Crystal  Symmetry  Method  Elastic modulus C33 [GPa]  Elastic modulus C44 [GPa]  νH  Longitudinal sound velocity vl (polycrystalline) [km/s]  Transverse wave speed cT in a polycrystalline solid [km/s]  Debye temperature from elastic constants [K]
AgCa3  P-6m2  BEEF-vdW  43.17  11.63  0.317  3.447  1.786  178.6